{"compound": "Cd₄SiAs₄", "space_group": "P4̄2₁c, tetragonal", "method": "HSE06", "calculated min. direct gap [eV]": 0.45}
{"compound": "potassium mercury tin telluride K₂HgSnTe₄", "space_group": "I4̄2m, tetragonal", "method": "HSE06 with spin-orbit coupling", "HSE06 single-axis weight of the spin polarisation at the bottom of the conduction band [%]": 50, "conduction-band-edge spin splitting calculated with HSE06 [meV]": 4, "HSE06 band-gap energy (SOC included) [eV]": 0.93, "valence-band-edge spin splitting calculated with HSE06 [meV]": 14, "HSE06 valence-band-edge Rashba constant [eV Å]": 0.01, "linear spin-splitting coefficient at the conduction band minimum (HSE06) [eV Å]": 0.23}
{"compound": "LaAlO3", "space_group": "I4/mcm", "system": "(310) surface", "method": "r²SCAN", "surface energy per unit area [J m⁻²]": 1.6}
{"compound": "scandium hafnium tantalum nitride Sc₈Hf₃TaN₁₂", "space_group": "C2, monoclinic", "method": "r²SCAN+DMFT at 600 K with no U on the anions, paramagnetic, from the conductivity under 0.5 eV", "ħω_p (DMFT, σ(ω) integrated from 0 to 0.5 eV) [eV]": 5.64}
{"compound": "tin oxide SnO", "space_group": "P2₁3, cubic", "method": "r²SCAN+rVV10", "heat of formation [eV per atom]": -1.3, "measured": "SnO (P4/nmm): formation enthalpy -280.7 kJ/mol (298 K)"}
{"compound": "thorium molybdenum oxide ThMo₂O₈", "space_group": "P3̄m1, trigonal", "method": "r²SCAN", "heat of formation [eV per atom]": -2.6, "measured": "ThMo2O8 (phase not stated): formation enthalpy -2742.2 kJ/mol (298.15 K, solution calorimetry)"}
{"compound": "intermetallic Nd₅Bi₃(0001) slab", "space_group": "P6₃/mcm, hexagonal", "method": "r²SCAN+rVV10", "work function Φ [eV]": 2.6}
{"compound": "thallium gallium aluminum iodide TlGa₃Al₄I₁₆", "space_group": "P1, triclinic", "method": "r²SCAN", "elastic shear modulus [GPa]": 3, "modulus of elasticity [GPa]": 8}